Simulation summary

When the reaction Sb(CH3)3(g) → Sb(CH3)2* + CH3* (dissociative adsorption) at the two atoms of one dimer (bare Ge and bare Ge) on Ge(001)-(2×1):H surface, apart from the reacting sites (lateral cell area of 2.56 nm²) is calculated with r2SCAN+rVV10, the ΔZPE‡ (transition state minus adsorbed state) is -0.05 eV, the ZPE contribution to the saddle-point energy relative to the separated reactants is 0.01 eV and the ZPE correction to the adsorption energy of the unreacted adsorbed state is 0.05 eV.